Within RPBE, W diffusion along the Σ13 (431)[-111] symmetric tilt grain boundary in bcc Mo (remark: the same calculation in r2SCAN missed its lab check) is found to have a segregation energy from its most stable site in bulk Mo (negative if bound) of 0.01 eV.